DFT results

| Crystal | Theory | Remark | Jump rate per path in the next-easiest direction after the easiest at 25 °C [s⁻¹] | Jump rate per path in the next-easiest direction after the easiest at 100 °C [s⁻¹] | Jump rate per path in the next-easiest direction after the easiest at 250 °C [s⁻¹] | Jump rate per path in the next-easiest direction after the easiest at 400 °C [s⁻¹] |
|---|---|---|---|---|---|---|
| Ru adatom on W(211) | transition-state theory on RPBE with PBEsol's prefactor | the same calculation in r2SCAN+rVV10 missed its lab check on barriers | 4.3e-16 | 1.5e-10 | 0.00031 | 0.99 |
| one Ir adatom on strained Cu(110) (ε_xx = ε_yy = +1.5%) | transition-state theory on r2SCAN+rVV10 | not checked against measurements; the adatom is metastable, as it's lower once it enters or rearranges the surface | 4e-28 | 3.8e-20 | 4.7e-11 | 5.2e-06 |